{"compound": "amorphous SiO2 surface with an OH density of 4.1 nm⁻²", "system": "reaction O-H* + O-Ni(acac)* → (O)2Ni* + Hacac (later ligand exchange; following O-H* + Ni(acac)2 → O-Ni(acac)* + Hacac; the grafted Ni is bonded to one O, one OH and one Si of the surface), surface cell area 1.45 nm²", "method": "ωB97M-V//r²SCAN+rVV10", "remark": "r2SCAN+rVV10 missed its lab check on barriers; a second program differs on some of this step's energies; a spin crossing wasn't calculated; a structure isn't fully relaxed; one patch of a glass that a learned potential made", "forward reaction barrier, Ea,fwd [eV]": 0.99, "reverse activation energy from the adsorbed products [eV]": 0.13}